At the optB86b-vdW on r2SCAN geometries level, Ta diffusion by exchange with a vacancy in Ni2Al3 [P-3m1] (on Ni's site, paired with a vacancy of Ni) (remark: not checked against measurements; an upper bound; activation energies built on it missed their lab check) shows an in-plane migration barrier, (001) plane of 2.19 eV and a maximum saddle-point energy of the dopant-moving jumps, with the lowest dopant–vacancy pair as zero of 2.09 eV.

At the DFT (r2SCAN) level, diffusion of the Ge interstitial or interstitialcy along the Σ5 (001) twist grain boundary in diamond-cubic Si (charge 0) (remark: not checked against measurements) shows a [310] migration barrier of 1.65 eV, a [-130] migration barrier of 1.70 eV, a lowest activation energy for migration along the boundary minus that in the bulk of 1.19 eV and a migration barrier in the easiest direction minus the bulk's, plus the segregation energy of -0.55 eV.